DFT results

dysprosium-doped HfO$_{2}$ in the polar Pca2_1 phase, Dy on 6.25% of cation sites with compensating V_O on 1.56% of O sites, stress-free, single Hf$_{30}$Dy$_{2}$O$_{63}$ special quasirandom structure, collective polarization reversal through the nonpolar tetragonal intermediate by DFT (PBEsol) (remark: not checked against measurements; the tetragonal structure is distorted) -> switching barrier E$_{b}$ 63.0 meV per formula unit, energy of the switched state referenced to the as-built state, dopants staying on the same sites 17.1 meV per formula unit, spontaneous polarization P$_{s}$ (half the switched charge along c) 49.6 μC/cm²
surface reaction SiH$_{3}$* → SiH$_{2}$* + H* on the Si-terminated PtSi(011) surface (axes b < a < c) by rev-vdW-DF2 (remark: the saddle has no imaginary mode on a rigid slab) -> d$_{TS}$(Si-H), breaking bond 1.77 angstrom, total net Bader charge of the adsorbed species in the TS geometry 0.13 e, ΔZPE‡ (forward) -0.03 eV
unimolecular gas-phase decomposition of ZrCl$_{3}$(NSi$_{2}$H$_{6}$) to ZrCl$_{3}$ + NSi$_{2}$H$_{6}$ by r2SCAN-D4//ωB97X-D3(BJ) (remark: not checked against measurements) -> bond dissociation energy D_0 4.44 eV
amorphous SiO2 with 4.1 Si-CH3 per nm², etch step (*O)2Si(CH3)2 + H2O(g) → (*O)2Si(CH3)(OH) + CH4(g) (H2O replacing CH3), at the Si that starts bonded to O at 1.64, O at 1.65, C at 1.84 and C at 1.85 Å, whose 1.85 Å bond breaks, 1.45 nm² cell by transition-state theory on RPBE//r2SCAN+rVV10 (remark: r2SCAN+rVV10 missed its lab check on barriers; may include the release of crowding strain; one patch of a glass that a learned potential made; one site of one small amorphous model) -> log10 of the reaction rate per free site in s⁻¹ from the gas phase at 1 Torr and 25 °C -36.0, log10 of the reaction rate per free site in s⁻¹ from the gas phase at 1 Torr and 250 °C -19.7, log10 of the reaction rate per free site in s⁻¹ from the gas phase at 1 Torr and 600 °C -10.9
CH$_{3}$CH(CH$_{3}$)CH$_{3}$* → CH$_{3}$C(CH$_{3}$)CH$_{3}$* + H* on the Si-terminated tetragonal WSi$_{2}$(112) surface by harmonic transition-state theory on r2SCAN+rVV10//rev-vdW-DF2 (remark: the same calculation in rev-vdW-DF2 missed its lab check on barriers) -> lg(k$_{fwd}$/s⁻¹) at 200 °C -0.7, lg(k$_{fwd}$/s⁻¹) at 300 °C 1.5, lg(k$_{fwd}$/s⁻¹) at 400 °C 3.1, log₁₀(k_−1/s⁻¹), reverse step, per site with θ = 1 for each reacting adsorbate, T = 300 °C -6.8, log10 of the fraction of gas-phase collisions with the surface that lead to reaction at 300 °C -10.5
the reaction Ir(CH2CHCH2)3* + O* → Ir(CH2CHCH2)2* + CH2CH(CH2)O* on Ir(211) by harmonic transition-state theory on r2SCAN+rVV10//rev-vdW-DF2 (remark: the same calculation in rev-vdW-DF2 missed its lab check on barriers; the path may rise further; a much lower path may exist; only an estimate, as no saddle converged; further bonds break past the saddle) -> log10 of the site-normalized forward rate constant in s⁻¹ at unit coverages, 200 °C -48.8, log10 of the site-normalized forward rate constant in s⁻¹ at unit coverages, 300 °C -37.6, log10 of the site-normalized forward rate constant in s⁻¹ at unit coverages, 400 °C -29.7, log₁₀(k_−1/s⁻¹), reverse step, per site with θ = 1 for each reacting adsorbate, T = 300 °C -36.4
c-elemental silicon, substitutional W impurity (WSi) by hybrid DFT (HSE06) -> shortest W–Si separation, defect charge -1 2.39 angstrom, off-center distance of the W dopant, charge state -1 0.06 angstrom
amorphous In-Zn-O with In:Zn = 1:3, Zn atom (with a share of the trapped electrons; neighbours O at 1.98, 2.06 and 2.15 Å; nearest metal Zn at 2.44 Å; 1.75 Å from the defect) at an O vacancy holding one H (charge -1; as H on metal; the missing O was bonded to 4 Zn; nearest metals Zn at 1.3 Å, Zn at 1.7 Å, Zn at 1.7 Å, Zn at 2.8 Å and In at 3.3 Å) by LAK ΔSCF on r2SCAN geometries (remark: not checked against measurements; a learned potential made the glass; it may ionize in a larger cell; metals trap two of the electrons, and in HSE06 such forms are almost never as stable as charge +1; includes a lasting rearrangement of the glass; without the cell's charged background, about 0.2 eV higher per unit of positive charge) -> Zn 2p XPS binding energy shift vs. the mean over Zn atoms in the defect-free film -0.37 eV
C dangling bond with three Si neighbors and an added F atom near the 4H-SiC(0001)/Al$_{2}$O$_{3}$ interface, 1.0 Å from the Al$_{2}$O$_{3}$/4H-SiC(000-1) C-face interface (interface 2), on the 4H-SiC side by DFT (r2SCAN) (remark: one site in one model; the site was built around H, so may be tight; a lower structure may be missing; includes a wider rearrangement of the stack; not checked against measurements) -> binding energy (positive if bound) relative to interstitial F 4.8 Å into the 4H-SiC (Fermi level at mid-gap of 4H-SiC) 5.17 eV, binding energy (positive if bound) relative to interstitial F 4.8 Å into the 4H-SiC (Fermi level at the CBM of 4H-SiC) 5.17 eV
gas-phase ion-pair formation e⁻ + SnMeI2 → SnMeI⁺ + I⁻ + e⁻ by ωB97M-V//ωB97X-D3(BJ) (remark: not checked against measurements) -> thermochemical threshold at 0 K 6.70 eV
H$_{2}$O adsorbed on Ru(0001)-(2×2)-O with 0.25 ML O in hcp hollows, molecular adsorption, coverage 0.99 nm⁻² by RPBE -> shortest bond length between an O atom of the adsorbate and an Ru atom of the surface 2.36 angstrom
LuGa3 (Pm-3m) by DFT (r2SCAN) (remark: not checked against measurements) -> contribution of open sheets to the total Fermi surface area 79 %, relative Fermi surface area of closed electron-like pockets 21 %
iron-doped ZrO$_{2}$, monoclinic P21/c polymorph, 12.5% cation-site substitution, 3.12% of O sites vacant as compensation, fully relaxed Zr$_{28}$Fe$_{4}$O$_{62}$ supercell, one special quasi-random structure by DFT (PBEsol) (remark: not checked against measurements) -> shortest pseudocubic lattice parameter 5.095 angstrom, intermediate pseudocubic lattice parameter 5.192 angstrom, longest pseudocubic lattice constant 5.267 angstrom
water-solvated [Ca(C$_{2}$H$_{6}$O$_{7}$P$_{2}$)(H$_{2}$O)$_{5}$] complex, capped trigonal prismatic, singlet, ligand bound by 2 phosphoryl O, protonated at alcohol O and phosphoryl O ×2; ligand, in any protonation state: 1-hydroxyethane-1,1-diphosphonate by ωB97M-V/SMD//B3LYP-D4 with no outer waters -> lowest Wiberg bond order from Ca to the ligand's phosphoryl O 0.07, highest Wiberg bond order from Ca to the ligand's phosphoryl O 0.08, smallest Wiberg bond order among the Ca–OH2 bonds 0.05, highest Wiberg bond index (WBI) between Ca and a coordinated water molecule 0.06
gas-phase reaction W((CH3)3CN)2(N(CH3)2)2 → W((CH3)3CN)(N(CH3)2)2 + (CH3)3CN by a collision-limit estimate on PBE0-D3(BJ) with Lindemann falloff (remark: not checked against measurements; a species has a lower, rearranged form; the products need a change of spin) -> decadic logarithm of the maximum rate coefficient in s⁻¹ at 300 °C in 100 Pa of N$_{2}$ -26.6
parallel-stacked bilayer BN (Ab Bc registry), under -4% biaxial strain, stacking listed bottom to top, anions in uppercase by optB86b-vdW (remark: not checked against measurements; sensitive to the choice of valence shells) -> van der Waals gap (distance between facing atomic planes) 3.260 angstrom
antipolar orthorhombic (Pbca) Hf0.5Zr0.5O2 with Ca on 3.12% of the cation sites and compensating vacancies on 1.56% of the O sites, clamped to the polar phase's (111) plane at +1% biaxial strain, in its own lowest orientation, one quasi-random Zr16Hf15CaO63 cell by DFT (PBEsol) (remark: not checked against measurements) -> energy difference from the polar Pca2_1 film, E − E$_{film}$(Pca2_1) -6.9 meV per formula unit
monoclinic hafnium dioxide (#14), defect pair of a H interstitial and a F-on-O substitution (H$_{\mathrm{i}}$–F$_{\mathrm{O}}$), O site in a shell of 3 Hf, mean radius 2.08 Å, charge states +1 and 0 with net moments of 1 μB and 0 μB respectively, the 0 state being metastable by DD-r2SCAN (remark: one charge is never the lowest (negative U)) -> (+1/0) charge transition level above the VBM 5.99 eV, (+1/0) charge transition level below the CBM 0.59 eV
amorphous In-Ga-Zn oxide (In:Ga:Zn = 4:2:3), Zn atom (bonded to 4 O at 1.92 to 2.11 Å), defect-free, quenched sample 4 by HSE06 on r2SCAN geometries (remark: such values missed their lab check; a learned potential made the glass) -> ⁶⁷Zn quadrupolar coupling constant C_Q -26.0 MHz
amorphous Si3N4 with 4.3 NH2 and 4.3 NH per nm² versus amorphous SiO2 with 4.1 OH per nm², initial uptake of bis(cyclopentadienyl)dihydridomolybdenum with no inhibitor, precursor at 10 Pa by transition-state theory on optB88-vdW//r2SCAN+rVV10 (no better than guessing on published processes) (remark: r2SCAN+rVV10 missed its lab check on sticking probabilities; first steps on ideal surfaces, not a film's selectivity; one patch of a glass that a learned potential made; the limits are for a further step that takes 1 s or no time; the slab has a lower form; this approach missed its lab check on selectivity; uptake on SiO2 may be too high) -> lower bound on log₁₀(r_Si$_{3}$N$_{4}$/r_SiO$_{2}$) at 150 °C -18.5, lower bound on log₁₀(r_Si$_{3}$N$_{4}$/r_SiO$_{2}$) at 250 °C -14.9, log10 of the Si$_{3}$N$_{4}$/SiO$_{2}$ uptake rate ratio, upper limit, at 150 °C -15.6, log10 of the Si$_{3}$N$_{4}$/SiO$_{2}$ uptake rate ratio, upper limit, at 250 °C -12.8
amorphous phase of In-Ga-Zn-O with 2:1:2 cation stoichiometry, metal atom (of those within 4 Å) whose 1s level changes most at interstitial H (charge +1) by LAK on r2SCAN geometries (remark: such values missed their lab check; a learned potential made the glass; some sites aren't minima in HSE06; some sites include a lasting rearrangement of the glass) -> absolute ⁶⁷Zn C_Q (mean of 7 sites where that metal is Zn) 21.6 MHz, 7-site minimum of the magnitude of C_Q = eQV_zz/h for Zn-67 where the atom in question is Zn 12.0 MHz, greatest magnitude of C_Q = e²qQ/h for ⁶⁷Zn among 7 sites where the species is Zn 27.9 MHz, variability (1 SD) in the magnitude of the ⁶⁷Zn QCC (C_Q) across 7 Zn-occupied sites 6.4 MHz
amorphous phase of In-Ga-Zn-O with 3:1:1 cation stoichiometry, O atom (bonded to 3 In and 1 Ga at 2.13 to 2.27 Å), defect-free, melt-quenched sample 2 by HSE06 on r2SCAN geometries (remark: such values missed their lab check; a learned potential made the glass) -> ¹⁷O quadrupolar coupling constant C_Q 2.10 MHz
germanium-I, Cu interstitial (Cu$_{\mathrm{i}}$), +1 charge state, 1 × 10²⁰ defects per cm³, excluding phonon scattering by free carriers by HSE06 (partly with r2SCAN force constants) + T-matrix and Boltzmann transport (remark: the same calculation in r2SCAN missed its lab check on dopants that give free carriers; rough, as an atom is too loosely held to be harmonic; rough, as it relaxed to another structure than r2SCAN's; that move may be an artifact of one k-point) -> lattice thermal conductivity at 300 K with a boundary scattering length of 20 nm 6.92 W/(m·K), lattice thermal conductivity at 300 K with a boundary scattering length of 100 nm 12.9 W/(m·K), lattice thermal conductivity at 300 K with a boundary scattering length of 1000 nm 20.3 W/(m·K)
molybdenum mononitride (#62), Ag diffusing by the vacancy mechanism, Mo-site substitution plus Mo vacancy, b < c < a cell convention by PBEsol on r2SCAN geometries (remark: the same calculation in r2SCAN missed its lab check; the perfect host can distort, which makes this less sure; a structure wasn't relaxed in its final electronic state) -> activation energy for diffusion with a frozen-in vacancy concentration 2.75 eV